We ran r2SCAN meta-GGA on the Ni_{Pd} defect (next to 2 Mg and 10 Pd) in MgPd5 (R32, #155) (sublattice concentration 1/20) and found that its N(E) within ~0.4 eV of EF is 1.066 states/eV per atom, its spin polarization near the Fermi level is -14.13 %, its net spin magnetization integrated over the cell is 2.485 μB and its largest local magnetic moment (spin contribution) is 1.133 μB.
We ran r2SCAN meta-GGA on the S_{Cl} defect in ClGa4La3 (I4/mcm, #140) (sublattice concentration 1/4) and found that its N(E) within ~0.4 eV of EF is 0.329 states/eV per atom.